DFT-r2SCAN gives Al4Ni3 [C2/m, No. 12] a DOS within ~0.2 eV of E_F of 0.474 states/eV per atom.
DFT-PBE gives NiCo3Fe4 [Im-3m, No. 229] (-1% strain applied along the [111] axis) a DOS within ~0.2 eV of E_F of 1.065 states/eV per atom, a degree of spin polarisation around E_F of -71.74 %, a maximum spin magnetic moment on a single atom of 2.742 Bohr magnetons, an elastic strain energy of 1.141 meV/atom and a uniaxial normal stress (compression negative) of -3.128 GPa.